Computed values

reaction NiCl2(g) + SiH(CH3)3(g) → Ni(s) + SiCl(CH3)3(g) + HCl(g) by rev-vdW-DF2 (remark: this method missed its lab check, putting depositions too far uphill) → reaction energy (electronic) -2.46 eV, free energy of reaction, ΔGr, at 200 °C and a partial pressure of 1 bar for each gas -2.25 eV, free energy of reaction, ΔGr, at 300 °C and a partial pressure of 1 bar for each gas -2.20 eV, free energy of reaction, ΔGr, at 400 °C and a partial pressure of 1 bar for each gas -2.16 eV